Crystal  Space group  Case  observed  Theory  Remark  Result
VCoSb  F-43m  W substituting for V, 1 in 8  -  PBEsol  -  substitution energy 1.4 eV
(100)-oriented alpha-lead dioxide surface  -  slab thickness = 10.1 Å  -  PBE  -  ionization energy 7.7 eV
AgLaO2  R-3m  neutral point defect O_{i}, simulation box of 28 atoms  -  PBE  -  largest host-atom relaxation distance 0.205 Å
AsClFe2  P4mm  nanosheet, 2 monolayers  -  PBEsol  -  net magnetic moment μ 1.2 μB/atom
ordered PbS0.25Se0.75  C2/m  -  -  r2SCAN  -  cell volume per atom 29 Å³/atom
ordered Sn0.5Si0.5  -  (100) thin film, thickness t ≈ 11 Å  -  PBE  -  electron work function 4.3 eV
ordered Ga0.75Al0.25N  P-43m  neutral point defect Ga_{Al}, pure-element reservoirs, 32-atom supercell  -  LDA  doubtful: it includes the strain energy of another functional's geometry  ΔE_f 1.9 eV
wurtzite ZnTe  P63mc  (11-20) surface, 8.7 Å film  ZnTe (phase not stated): ionisation energy = 5.76 eV (photothreshold)  PBE+D3  -  ionization energy 5.3 eV
MgZn7O8  Amm2  Ag substituting for Zn (site 3 of 4), 1 in 14  -  PBEsol  -  a-axis length 3.230 Å; lattice parameter b 12.90 Å; length of lattice vector c 9.196 Å; average bond length at the dopant site (4 nearest neighbors) 2.192 Å; change in cell volume per atom 1.665 %
(100)-oriented CdMg5O6 surface  C2/m  slab thickness = 4.6 Å  -  LDA  -  calculated E_gap 0.0 eV
lithium iodide (LiI)  Fm-3m  (110) face, slab thickness = 12.8 Å  LiI (Fm-3m): electron affinity = 1.4 eV  PBEsol+D3  -  E_vac − E_CBM 1.7 eV
3R-CaSi2  R-3m  (10-11) surface, 16.1 Å film  -  r2SCAN  -  electron work function 3.9 eV